Calculated properties

| formula | space group | functional | Ti 3d partial density of states at the Fermi level per eV per Ti atom | Fe 3d partial density of states at the Fermi level per eV per Fe atom | Co 3d partial density of states at the Fermi level per eV per Co atom |
|---|---|---|---|---|---|
| Ti$_2$FeCo | Fm$\bar{3}$m | r2SCAN | 0.41 | 0.30 | 0.18 |